N9 Sc1 Ti9 (No. 2), dilute Ca dopant
functional: DFT (PBEsol)
heat of solution of Ca on Sc's site: 1.06 eV
heat of solution of Ca on Sc's site at saturation: 1.06 eV
change of volume by one atom of Ca on Sc's site: 3.7 Å³